Q: What does TASK give for the neutral V_Se defect in Ni₂Se₃ (R-3c) (30-atom supercell)?
A: The electronic DOS in a window of about ±0.4 eV centered on the Fermi energy is 0.588 states/eV per atom.

Q: What does HSE06 give for the (10-10) surface of Sc2BiSe (R-3m) (3.4 Å film) (remark: doubtful: it includes the strain energy of another functional's geometry)?
A: The surface formation energy is 0.92 J m-2.

Task: estimate the r²SCAN result for the neutral Al_Ag defect in Au₄AgZn₂Al (R-3m) (32-atom supercell).
Answer: avg. 1NN radial relaxation around the defect (+ outward, − inward) -0.031 Å and maximum host-atom displacement 0.133 Å

Q: What does r2SCAN+D3(BJ)-ATM give for the (100) face of Be₃ZnO₄ (I-42m) (4.0 Å thick film) (remark: doubtful: the cells may differ in a second way, such as a distortion that only some of them made, so their differences needn't come from the stated change)?
A: The EA is 5.61 eV.

Q: What does TM give for the (110) face of Ra₂LaOsO₆ (Fm-3m) (12.2 Å thick film) (remark: not the ground state)?
A: The magnetization M is 0.28 μ_B/atom.

Task: estimate the PBEsol result for Ga₄AlBN₄Sb₂ (Cm).
Answer: electronic DOS in a window of about ±0.4 eV centered on the Fermi energy 0.227 states/eV per atom

Task: estimate the HSE06 result for the neutral V_Hg defect (site 4 of 7) in CdHg₇S₃Te₅ (P1) (32-atom supercell, referenced to the pure elements) (remark: doubtful: it includes the strain energy of another functional's geometry).
Answer: formation enthalpy 2.26 eV

Q: What does r2SCAN-L give for the Ru_Fe defect in TiFePt₂ (P4/mmm) (1 of 8 replaced) (remark: doubtful)?
A: The electronic DOS in a window of about ±0.4 eV centered on the Fermi energy is 0.504 states/eV per atom, the spin polarization ratio near the Fermi energy is -69.75 %, the total spin moment per cell is 14.88 Bohr magnetons and the maximum atom-resolved spin moment is 2.617 Bohr magnetons.

Q: What does PBEsol give for a neutral Nb vacancy (site 4 of 4) in Nb2AsP (Cm) (24-atom cell, from the pure elements)?
A: The formation enthalpy is 4.18 eV.

Q: What does r²SCAN give for the (001) face of PdAu₄Ag₄ (I4/mmm) (4.0 Å thick film)?
A: The calculated electronic band gap is 0.00 eV.

Task: estimate the PET-OMat-S (machine-learned potential) result for the Nb_Ti defect in Ti₃Se₄ (P6₃/m) (1 of 12 replaced).
Answer: substitution energy 0.90 eV

Q: What does HSE06 give for the (100) surface of RbMgSb (P4/nmm) (7.3 Å film)?
A: The average nearest-neighbor distance is 3.116 Å, the film thickness t from the outermost nuclear positions is 5.224 Å and the min. internuclear distance is 2.756 Å.

Task: estimate the r2SCAN-L result for the P_C defect (site 1 of 6) in Hf₂Mo₂C₃Si (P3m1) (dopant: P, 16.7%).
Answer: electronic DOS in a window of about ±0.4 eV centered on the Fermi energy 0.449 states/eV per atom

Q: What does r²SCAN give for the (100) face of Ti₂Pt₂Pd (P4/mbm) (10.9 Å thick film)?
A: The surface formation energy is 2.26 J m-2.

Task: estimate the r2SCAN+D3(BJ) result for a sheet of TiS2I2 (C2/m) (1 layer).
Answer: E_vac − E_VBM 6.07 eV

Task: estimate the LDA result for the As_Te defect (next to 4 Cd) in ordered Cd₀.₇₅Hg₀.₂₅Te (Amm2) (1 of 16 replaced) (remark: doubtful: it includes the strain energy of another functional's geometry).
Answer: substitution energy 1.22 eV

Q: What does r²SCAN give for K2MgZrSe3S (Pm)?
A: The electron effective mass is 0.61 m0.

Task: estimate the mBEEF result for the neutral V_B defect (8-fold site) in ScRh₃B₄ (P6₃/m) (32-atom supercell).
Answer: electronic DOS in a window of about ±0.4 eV centered on the Fermi energy 0.267 states/eV per atom

Task: estimate the HSE06 result for the Zn_Sn defect in Ba₅In₂Sn (Fmmm) (1 of 4 replaced).
Answer: electronic DOS in a window of about ±0.4 eV centered on the Fermi energy 0.876 states/eV per atom

Task: estimate the HSE06 result for NbMoGe4 (C2/m).
Answer: electronic DOS in a window of about ±0.2 eV centered on the Fermi energy 0.251 states/eV per atom

Q: What does SG4 give for the neutral Sᵢ defect in Ge₇S₃SeTe₃ (P1) (70-atom supercell, referenced to the pure elements) (remark: doubtful: it includes the strain energy of another functional's geometry)?
A: The formation enthalpy is 0.74 eV.

Q: What does HSE06 give for CdSn₄Se₅ (I4/m)?
A: The mean atomic volume is 26.6 Å³ per atom.

Q: What does HISS+SOC give for a film with its surfaces parallel to the (10-10) planes of NaSrBi (film thickness ~7 Å, plane indexed on the ordered lattice)?
A: The EA is 2.79 eV.

Task: estimate the r²SCAN result for the (10-10) face of GaSiO₃ (P-31m) (8.1 Å thick film).
Answer: surface formation energy 1.35 J m-2